Computed values

* Bi2ScGaO6 (P21/c, No. 14): r2SCAN meta-GGA electrons per atom (filled shells, Ga 4s) 0.5, band centre from the valence band top (filled shells, Ga 4s) -6.17 eV, electrons per atom (filled shells, Ga 4p) 0.7, band centre from the valence band top (filled shells, Ga 4p) -4.30 eV, electrons per atom (filled shells, O 2p) 5.0, band centre from the valence band top (filled shells, O 2p) -2.72 eV
* ε-Ag2V4O11: r2SCAN meta-GGA electron density of states mass 3.6 m_e, effective density of conduction states at 300 K 1.7e+20 per cm³, distance to the next conduction band 1.07 eV, hole mass 2.6 m_e, hole density of states mass 6.2 m_e, effective density of valence states at 300 K 3.9e+20 per cm³